Calculated properties

| Compound | Symmetry | System | Theory | Remark | Result | measured |
|---|---|---|---|---|---|---|
| Cr4Ru | I4/m | - | MACE-MPA-0 (machine-learned potential) | without LO-TO splitting | highest Γ-point phonon frequency 249 cm⁻¹ | - |
| Rb2RhF6 | P-3m1 | - | PBEsol | - | density of states within about 0.2 eV of the Fermi energy 0.836 states/eV per atom; spin polarization ratio near the Fermi energy -98.36 %; highest spin moment of any atom 0.586 Bohr magnetons | - |
| NiSiSe | - | (100)-oriented film, with a thickness of about 8 Å | HSE06 | - | valence band maximum below the vacuum level 4.92 eV | - |
| PdGaAl | I4mm | Zn replacing Ga, 1 in every 9 substituted | r2SCAN | - | density of states within about 0.4 eV of the Fermi energy 0.228 states/eV per atom | - |
| Fe2TiO5 | C2/c | Zr substituting for Ti, 1 in 4 | r2SCAN | - | theoretical maximum gap around the Fermi energy 1.635 eV; theoretical HOMO-LUMO energy gap ΔEHL 1.635 eV | undoped Fe2TiO5 (Cmcm): band gap 2.2 eV |
| In3BiTe4 | I4/mmm | neutral Bi-site vacancy, 32-atom supercell, elemental reference states | PET-OMat-S (machine-learned potential) | - | defect formation energy 0.02 eV | - |
| InB2P2As | P3m1 | (11-20) surface, 5.2 Å film | PBEsol | - | specific surface energy 0.66 J/m2 | - |
| MgSc3N | P1 | As substituting for N (site 2 of 2), 1 in 6 | optB88-vdW | doubtful: it includes the strain energy of another functional's geometry | substitution energy E_sub 3.16 eV | - |
| Hf4Zr3C7 | Cm | Si replacing C (site 4 of 7), 1 in every 21 substituted | r2SCAN | - | density of states within about 0.4 eV of the Fermi energy 0.151 states/eV per atom | - |
| Rb3LaCl6 | C2/m | - | PET-OMAD-S (machine-learned potential) | without LO-TO splitting | highest Γ-point phonon frequency 225 cm⁻¹ | - |
| GeSi5 | Pmn2_1 | - | HSE06 | - | theoretical E_gap 1.06 eV | - |
| Y2Pd3AgAl4 | P-4m2 | neutral Pd-site vacancy (4-fold site), cell size N_atoms = 30 | PBEsol | doubtful: it relaxed to a cell whose proportions differ from the given one's by over 8% | density of states within about 0.4 eV of the Fermi energy 0.616 states/eV per atom | - |
| KH3Cu2S2O10 | C2/m | neutral O vacancy (site 3 of 4), 36-atom cell, from the pure elements | SevenNet-0 (machine-learned potential) | - | defect formation energy 2.28 eV | - |
| Co2TeO3Cl2 | - | N replacing O (site 2 of 2) in a sheet, 1 in every 12 substituted | PBEsol | - | net spin magnetisation per cell 23 Bohr magnetons; highest spin moment of any atom 2.421 Bohr magnetons | - |
| NiAu4Sn10 | R-3m | (10-11) surface, 7.9 Å film | SOGGA | doubtful: it includes the strain energy of another functional's geometry | specific surface energy 0.69 J/m2 | - |
| TiNb4Ge3 | I4/mcm | (1 0 1) surface plane, 11.2-Å-thick slab | PBEsol | - | density of states within about 0.2 eV of the Fermi energy 0.721 states/eV per atom | - |
| SrLa3Au4 | P4/mmm | neutral La vacancy (site 1 of 3), 32-atom cell, from the pure elements | BEEF-vdW | doubtful: it includes the strain energy of another functional's geometry | defect formation energy 1.41 eV | - |
| Ti2Mo3Si3 | C2/c | Mn replacing Ti, 1 in every 8 substituted | r2SCAN+rVV10 | - | density of states within about 0.4 eV of the Fermi energy 0.580 states/eV per atom; spin polarization ratio near the Fermi energy 1.08 %; net spin magnetisation per cell 2.468 Bohr magnetons; highest spin moment of any atom 3.281 Bohr magnetons | - |
| Zr4SnPN2 | P-6m2 | - | r2SCAN | - | V/N 16.3 A^3/atom | - |
| SrLa4Se5 | I4/mmm | - | r2SCAN+rVV10+SOC | doubtful: it includes the strain energy of another functional's geometry | ΔEf -2.28 eV per atom | - |
| CoGe2 | C2/m | (1 0 0) surface plane, 7.2-Å-thick slab | HSE06 | doubtful: it includes the strain energy of another functional's geometry | specific surface energy 1.18 J/m2 | - |
| Al2SSe2 | Imm2 | - | r2SCAN | - | V/N 24.4 A^3/atom | - |
| Li3TaO4 | P2/c | neutral Li vacancy (site 6 of 6), 48-atom cell, from the pure elements | HSE06 | doubtful: it includes the strain energy of another functional's geometry | defect formation energy 5.86 eV | - |
| Hf2Mo2C3 | P-1 | neutral native Hf interstitial, 35-atom supercell, elemental reference states | rev-vdW-DF2 | doubtful: it includes the strain energy of another functional's geometry | defect formation energy 6.81 eV | - |